PW91 gives AlInN2 (space group Cm) (remark: doubtful: it includes the strain energy of another functional's geometry) a mixing energy relative to InN and AlN in the P63mc structure of 28.29 meV atom⁻¹.
PBE gives Al5InN6 (space group P31m) a mixing energy relative to InN and AlN in the P63mc structure of 22.84 meV atom⁻¹.
PBE+D3(BJ) gives hexagonal AlIn3N4 (aluminum indium nitride) (space group P6_3mc) (remark: doubtful: it includes the strain energy of another functional's geometry) a mixing energy relative to InN and AlN in the P63mc structure of 25.83 meV atom⁻¹.
MACE-MPA-0+D3(BJ) (machine-learned potential) predicts that Al7InN8 (space group P3m1) has a mixing energy relative to InN and AlN in the P63mc structure of 30.29 meV atom⁻¹.